DFT results

With HSE06 hybrid DFT, we obtain for the (100) surface of InGaAl3P5 (Imm2) (3.9 Å film) an electron affinity of 3.49 eV.

Calculations on a sheet of InSbSe3 with DFT-LDA (remark: doubtful) yield an electron affinity of 4.81 eV.